At the HSE06 hybrid DFT level, a substitutional Cl dopant (ClSi) in silicon-I (net magnetization 0 μB (q = +1), 1 μB (q = 0)) (remark: the spin is unsure; may be a broken-symmetry spin state; such barriers missed their lab check, and real ones can be far lower) shows a Marcus capture barrier (hole capture at charge 0) of 0.73 eV.
At the HISS level, the H-H pair (Hᵢ–Hᵢ) in monoclinic hafnium oxide (overall spin moment 1 μB when the defect charge is -1, 0 μB when it is -2, metastable arrangement when it is -1) (remark: one charge is never the lowest (negative U); it has rearranged away from the named sites; the pair isn't bound at some charges; the host also self-traps holes; such barriers missed their lab check, and real ones can be far lower) shows a Marcus capture barrier (hole capture at charge -2) of 0.26 eV.
According to r2SCAN meta-GGA, the vacancy-P pair (VO–PSi) in alpha-quartz silica (overall spin moment 0 μB when the defect charge is +3, 1 μB when it is +2, metastable arrangement when it is +2) (remark: it has rearranged away from the named sites; the pair isn't bound at some charges; an unsure charge correction; other motions may carry the capture; the carrier changes its orbital on the way; such barriers missed their lab check, and real ones can be far lower) has a Marcus capture barrier (electron capture at charge +3) of 0.61 eV.